La5CoAu2 (Pbam) | DFT-r2SCAN | reflectance (λ = 450 nm): 56 % | reflectance (λ = 550 nm): 60 % | reflectance (λ = 633 nm): 61 % | reflectance (λ = 650 nm): 61 %
Mg2Ni3Ge (R-3m) | DFT-r2SCAN | reflectance (λ = 450 nm): 49 % | reflectance (λ = 550 nm): 55 % | reflectance (λ = 633 nm): 62 % | reflectance (λ = 650 nm): 63 %